Simulation summary

Formula, Symmetry, Theory, Theoretical energy gap [eV]
Ge1 N8 Pb1 Si4, "I-4, No. 82", BEEF-vdW, 1.68